orthorhombic Y4AsSe3 in Cmmm, orthorhombic; PBEsol; density of states N(E) averaged over approximately EF ± 0.4 eV: 0.424 states/eV per atom
trigonal HfTa5N6 in P-3m1, trigonal, neutral N(i), supercell of 48 atoms; r²SCAN; density of states N(E) averaged over approximately EF ± 0.4 eV: 0.284 states/eV per atom
trigonal WAlN2 in P3m1, trigonal, neutral W(Al) (site 1 of 2), supercell of 32 atoms; r²SCAN; density of states N(E) averaged over approximately EF ± 0.4 eV: 0.221 states/eV per atom
tetragonal RhPt in P4/nmm, tetragonal, neutral Rh(Pt), supercell of 32 atoms; PBEsol; density of states N(E) averaged over approximately EF ± 0.4 eV: 1.490 states/eV per atom